Calculated properties

* MnPt3Ni2 in P2/m: PBEsol mean distance from the Mn site to its 12 nearest neighbours 2.665 Å
* CoPd2Mn in Cm: PBE mean distance from the Mn site to its 12 nearest neighbours 2.712 Å
* Fe2Mn2PdNi in Cm, in the Fe2Pt2PdNi lattice: LDA mean distance from the Mn site to its 12 nearest neighbours 2.622 Å
* FeMnPtNi in P2/m: PBEsol (remark: not the ground state) mean distance from the Mn site to its 12 nearest neighbours 2.584 Å